Simulation summary

Task: estimate the DLPNO-CCSD(T)/CBS//B3LYP-D4 plus ωB97M-V/SMD solvation result for bond-breaking attack by two HF on the Si–C bond of the low-k SiOCH model cluster Si(OH)₂F–CH₃ in water (explicit solvation by 3 extra waters, 1 molar etchant in preassociated form, associative channel, distinct from the lowest channel identified) (remark: this method missed its lab check).
Answer: Gibbs energy barrier at 25 °C (largest rise from the reactants or any minimum reached first) 162.6 kJ/mol

Task: estimate the PBE0-D3(BJ)/SMD//B3LYP-D4 result for the transformation of HCl plus ZrF₃(NH₂) into NH₃ plus ZrF₃Cl under aqueous conditions (1 mol dm⁻³ in pure water, undissociated forms, no explicit solvent) (remark: checked against only a few measurements).
Answer: Gibbs energy of reaction at 25 °C -87.0 kJ/mol